Calculated properties

## gallium antimonide (GaSb), Mg replacing Ga (Mg_Ga), BTE-RTA, T = 300 K, q = -1, n_def = 1e20 cm⁻³, carrier-phonon scattering not included
r²SCAN + T-matrix and Boltzmann transport results
remark: this method missed its lab check on dopants that give free carriers; the defect's scattering is probably a little low
phonon frequency at 50% thermal conductivity accumulation: 1.1 THz
Λph at 50% cumulative κph: 410 nm

## α-Al2O3, Ru replacing Al (Ru_Al), BTE-RTA, T = 300 K, q = -1, n_def = 1e20 cm⁻³, carrier-phonon scattering not included
PBEsol (partly with r²SCAN force constants) + T-matrix and Boltzmann transport results
remark: the same calculation in r2SCAN missed its lab check on dopants that give free carriers; the defect's scattering is probably a little low
phonon frequency at 50% thermal conductivity accumulation: 3.9 THz
Λph at 50% cumulative κph: 43 nm

## zinc-blende InP [F-43m], Ge on In's site, charge +1, no free-carrier scattering, 1e20 defects/cm³, 300 K, relaxation-time approximation
PBEsol (partly with r²SCAN force constants) + T-matrix and Boltzmann transport results
remark: the same calculation in r2SCAN missed its lab check on dopants that give free carriers; the defect's scattering is probably a little low
phonon frequency at 50% thermal conductivity accumulation: 1.2 THz
Λph at 50% cumulative κph: 580 nm

## diamond-cubic Ge [Fd-3m], interstitial Mg, charge +2, no free-carrier scattering, 1e20 defects/cm³, 300 K, relaxation-time approximation
PBEsol (partly with r²SCAN force constants) + T-matrix and Boltzmann transport results
remark: the same calculation in r2SCAN missed its lab check on dopants that give free carriers; the host's gap nearly or wholly closes in this functional
phonon frequency at 50% thermal conductivity accumulation: 1.1 THz
Λph at 50% cumulative κph: 710 nm

## 4H-SiC [P63mc], Sb on Si's site, 4H polytype, hexagonal (h) Si site, charge +1, no free-carrier scattering, 1e20 defects/cm³, 300 K, relaxation-time approximation
PBEsol (partly with r²SCAN force constants) + T-matrix and Boltzmann transport results
remark: the same calculation in r2SCAN missed its lab check on dopants that give free carriers; the defect's scattering is probably a little low; from a small supercell, whose images affect the defect strongly
phonon frequency at 50% thermal conductivity accumulation: 2.6 THz
Λph at 50% cumulative κph: 700 nm

## zinc indium gallium oxide (ZnInGaO4) [R3m, rhombohedral], Cr replacing In (Cr_In), ordered model, charge state 0, 3 unpaired spins, defect density 1e20 cm^-3, relaxation time approximation at 300 K
HSE06 (partly with r²SCAN force constants) + T-matrix and Boltzmann transport results
remark: the same calculation in r2SCAN missed its lab check; leaves out scattering by the defect's spin or reorientation; the real, disordered material conducts heat much less well
phonon frequency at 50% thermal conductivity accumulation: 1.8 THz
Λph at 50% cumulative κph: 180 nm

## bixbyite In2O3 [Ia-3, cubic], As interstitial (As_i), BTE-RTA, T = 300 K, q = +3, n_def = 1e20 cm⁻³, carrier-phonon scattering not included
HSE06 (partly with r²SCAN force constants) + T-matrix and Boltzmann transport results
remark: the same calculation in r2SCAN missed its lab check on dopants that give free carriers; the defect's scattering is probably a little low; rough, as an atom is too loosely held to be harmonic
phonon frequency at 50% thermal conductivity accumulation: 1.8 THz
Λph at 50% cumulative κph: 23 nm

## cubic diamond (C), substitutional O (O_C), q = +1, 1 unpaired spin, defect density 1e20 cm⁻³, RTA at 300 K without phonon-carrier scattering
PBEsol (partly with r²SCAN force constants) + T-matrix and Boltzmann transport results
remark: the same calculation in r2SCAN missed its lab check on dopants that give free carriers; leaves out scattering by the defect's spin or reorientation; from a small supercell, whose images affect the defect strongly
phonon frequency at 50% thermal conductivity accumulation: 6.2 THz
Λph at 50% cumulative κph: 1300 nm